First-principles data

AgInH2O2 (#38) by rev-vdW-DF2 -> V/N 11.7 Å³ per atom
NiNbS4 (#187), (0001) plane strained biaxially by +1.2% by r2SCAN+rVV10 -> V/N 18.7 Å³ per atom
Li3Ag3PAs (#156), pressure: 20 GPa by PBEsol -> dilatation ΔV/V -19.55 %
marcasite-type osmium diantimonide, [100] axis strained uniaxially by -1% by r2SCAN -> electron effective mass m* 0.70 m0
V2PdNiSi2 (#160) by PBEsol -> DOS within ~0.2 eV of E_F 0.815 states/eV per atom, spin polarization around the Fermi energy -20.08 %, largest single-site spin moment (m_max) 0.655 μB
Fe8PtNi3 (#164) by EAM (force field) -> bulk elastic modulus 140 GPa
InFe3O6 (#146) by PBEsol -> formation energy -1.35 eV atom⁻¹
L11 NiCu by WC (remark: doubtful) -> net magnetization 0.08 μ_B/atom
ZnSnO3 (R32) by PBEsol -> formation energy -1.58 eV atom⁻¹
CuInF4 (Cmmm), +3.6% shear strain between [010] and [100] by PBE (remark: doubtful) -> DOS within ~0.2 eV of E_F 0.251 states/eV per atom, spin polarization around the Fermi energy -73.38 %
Sr3HfF10 (Pmmm) by SevenNet-0 (machine-learned potential) -> lowest zone-centre optic mode frequency (negative when imaginary) 27.91 1/cm
RuOCl2, sheet, isotropic in-plane strain of -1% by PBEsol -> calculated bandgap 0.00 eV
Ti3SeS2 (#8) by PBEsol -> shortest S nearest-neighbour distance 2.423 Å, first-shell S bond distance (max.) 2.506 Å
HgSiBi2 (P3m1), at 6 GPa by r2SCAN -> calculated bandgap 0.00 eV
ScIn3O6 (Cm) by MACE-MPA-0 (machine-learned potential) (remark: without LO-TO splitting) -> highest-frequency Γ mode without LO–TO splitting 619 1/cm
tin disulfide (#194) by r2SCAN+rVV10 -> ΔE relative to P63mc 313.6 meV per atom
ErTaC2 (#166) by PBEsol -> density ρ 12.44 g/cm3, average nearest-neighbour interatomic distance 2.277 Å, lattice parameter a 3.236 Å, unit-cell edge length c 16.44 Å, average Ta-site bond length (6 nearest neighbors) 2.233 Å
ordered Sn0.5Si0.5C (#156) by PET-MAD-S 1.6 (machine-learned potential) -> lowest zone-centre optic mode frequency (negative when imaginary) 70.79 1/cm
tungsten dioxide (#14), same cell size and shape as TiO2 by PBE -> average nearest-neighbour interatomic distance 2.081 Å, average W-site bond length (7 nearest neighbors) 2.138 Å
Ba2AsTaO6 (P4/mmm) by MACE-MPA-0 (machine-learned potential) -> C44 61.64 GPa, Voigt-Reuss-Hill Poisson ratio ν_VRH 0.265, longitudinal sound velocity v_l (polycrystalline) 5.354 km s⁻¹, transverse sound velocity v_t of the polycrystalline aggregate 3.026 km s⁻¹, elastic-constant Debye temperature T_D 409.5 K
ordered In0.5Ga0.5S (#186), (0001) plane strained biaxially by -1.5% by PBE+D3(BJ) -> harmonic average of the effective mass of holes over crystal directions 0.359 m0, strain-induced change in total energy 4.032 meV per atom, mean in-plane stress (negative in compression) -1.745 GPa
CrCoO3 (#161) by PET-OMat-S (machine-learned potential) (remark: not the ground state) -> lowest zone-centre optic mode frequency (negative when imaginary) 239.7 1/cm
ordered Ba0.5Sr0.5ZrO3 (#225) by TPSS -> electron effective mass m* 0.47 m0
TlMnGe2O6 (#15) by PBE+U -> formation energy -1.87 eV atom⁻¹